DFT results

At the transition-state theory on rev-vdW-DF2//r2SCAN+rVV10 level, HfCl4 adsorbed on dried amorphous SiO2, with strained, exposed Si and 1.4 free OH per nm² (1.45 nm² cell, gas at 10 Pa) (remark: not checked against measurements; one patch of a glass that a learned potential made; the slab has a lower form) shows a log10 of the equilibrium fractional coverage by the intact molecule, ignoring reactions (250 °C) of -4.5.

At the transition-state theory on r2SCAN+rVV10 level, the reaction [C4H9S]* + MoO2Br2 → Br* + [C4H9S]MoO2Br* at a full inhibitor layer of butanethiol (bound by BuSH → C4H9S* + ½ H2; 5.6 per nm²), less one molecule per cell, on pristine TiN(100) (A = 1.78 nm², P = 10 Pa) (remark: not checked against measurements; a higher saddle may lie on the way; from a constrained structure, not a true saddle; in the adsorbed product the ligand only bridges to the surface; its electronic state is in doubt; other bonds change too; the product can fall back, so it assumes a further step that takes 1 s; the reference layer relaxed to a lower form; the top is only an upper limit; the top may be a constrained point on the way into the layer; the top of the way in, as none of the reaction's own was located; with estimated vibrations) shows a log10 of the net rate per site in s⁻¹, ignoring competing reactions (250 °C) of -0.3 and a log10 of the net rate per site in s⁻¹, ignoring competing reactions (400 °C) of -0.7.

According to transition-state theory on HSE06-D3(BJ)//r2SCAN+rVV10, the reaction Ge-H* + Ru(EtCp)2 → Ge-Ru(EtCp)* + EtCpH (Ru(EtCp)2 = bis(ethylcyclopentadienyl)ruthenium) on 2×1-reconstructed Ge(100) with both atoms of each dimer terminated by one H apiece (A = 1.28 nm², P = 10 Pa) (remark: r2SCAN+rVV10 missed its lab check on sticking probabilities; a lower path may exist; with estimated vibrations) has a log10 of the net rate per site in s⁻¹, ignoring competing reactions (150 °C) of -17.6, a log10 of the net rate per site in s⁻¹, ignoring competing reactions (250 °C) of -13.4, a log10 of the net rate per site in s⁻¹, ignoring competing reactions (350 °C) of -10.5 and a log10 of the net rate per site in s⁻¹, ignoring competing reactions (450 °C) of -8.5.

At the transition-state theory on rev-vdW-DF2//r2SCAN+rVV10 (no better than guessing on published processes) level, the initial uptake of bis(cyclopentadienyl)dimethylhafnium with no inhibitor on clean Cu(111) vs. hydroxylated m-ZrO2(-111) with 4.5 bridging OH/nm² (at 10 Pa precursor) (remark: this method missed its lab check on sticking probabilities; first steps on ideal surfaces, not a film's selectivity; the limits are for a further step that takes 1 s or no time; this approach missed its lab check on selectivity; uptake on Cu(111) may be too high) shows a lower limit of log10 of the uptake rate on Cu(111) over that on ZrO2 (150 °C) of -9.4, a lower limit of log10 of the uptake rate on Cu(111) over that on ZrO2 (250 °C) of -7.3, a lower limit of log10 of the uptake rate on Cu(111) over that on ZrO2 (350 °C) of -5.8, a upper limit of log10 of the uptake rate on Cu(111) over that on ZrO2 (150 °C) of -5.6 and a upper limit of log10 of the uptake rate on Cu(111) over that on ZrO2 (250 °C) of -4.5.

According to transition-state theory on r2SCAN+rVV10, Mo(CO)6 adsorbed on a full inhibitor layer of benzenethiol (bound by PhSH → C6H5S* + ½ H2; 2.0 per nm²), less one molecule per cell, on clean Mo(110) (lateral cell area: 1.54 nm²) (remark: not checked against measurements; the adsorbed molecule has taken so much charge that it has all but reacted; with estimated vibrations) has a Arrhenius activation energy of molecular desorption (250 °C) of 5.36 eV, a log10 of the prefactor of molecular desorption in s⁻¹ (250 °C) of 20.5, a log10 of the rate constant of molecular desorption in s⁻¹ (150 °C) of -43.4, a log10 of the rate constant of molecular desorption in s⁻¹ (250 °C) of -31.1 and a log10 of the rate constant of molecular desorption in s⁻¹ (350 °C) of -22.9.

According to transition-state theory on r2SCAN+rVV10, the reaction [C8H19O3P]* + Mo(CO)6 → [C8H19O3P]Mo(CO)5* + CO at a full inhibitor layer of octylphosphonic acid (bound by OctPO3H2 → OctPO3H2*; 4.5 per nm²) on a-Al2O3 slab with 7.2 surface OH per nm² (A = 1.11 nm², P = 10 Pa) (remark: not checked against measurements; from a constrained structure, not a true saddle; one patch of a glass that a learned potential made; the final products' energy is unknown; the reference layer relaxed to a lower form; the slab has a lower form; with estimated vibrations) has a log10 of the net rate per site in s⁻¹, ignoring competing reactions (150 °C) of -54.2, a log10 of the net rate per site in s⁻¹, ignoring competing reactions (250 °C) of -43.9 and a log10 of the net rate per site in s⁻¹, ignoring competing reactions (350 °C) of -36.9.

At the r2SCAN+rVV10 level, the reaction SiH3(NSi2H6) → SiH2(NSi2H6)* + H* at a full inhibitor layer of aniline (bound by aniline → C6H6N* + ½ H2; 5.4 per nm²), less one molecule per cell, on clean Cu(111) (lateral cell area: 1.48 nm²) (remark: not checked against measurements) shows a reaction energy (from the separated reactants to the adsorbed products) of -0.46 eV.

At the transition-state theory on rev-vdW-DF2//r2SCAN+rVV10 level, WOCl4 adsorbed on a full inhibitor layer of aniline (bound by aniline → C6H6N* + ½ H2; 2.7 per nm²), less one molecule per cell, on clean W(110) (lateral cell area: 1.48 nm²) (remark: not checked against measurements; with estimated vibrations) shows a Arrhenius activation energy of molecular desorption (400 °C) of 4.34 eV, a log10 of the rate constant of molecular desorption in s⁻¹ (250 °C) of -24.1, a log10 of the rate constant of molecular desorption in s⁻¹ (400 °C) of -14.8 and a log10 of the rate constant of molecular desorption in s⁻¹ (550 °C) of -8.9.